When Na at the Hf position in monoclinic HfO$_{2}$ (No. 14) (μ$_{tot}$(q = +2) = 3 μB, μ$_{tot}$(q = +1) = 2 μB) is calculated with DD-r2SCAN (remark: the spin is unsure; the same atoms are lower as another defect; such values missed their lab check), the ħΩ (charge +2, +2/+1 configuration coordinate) is 26 meV, the reorganization energy in charge state +1, from the optimized geometry of charge state +2 is 1.48 eV, the Huang–Rhys factor on the q = +1 potential energy surface, starting from the q = +2 structure is 44, the ħΩ (charge +1, +2/+1 configuration coordinate) is 30 meV and the 0 K emission peak width (FWHM) for capture of a CBM electron by the +2 charge state is 0.58 eV.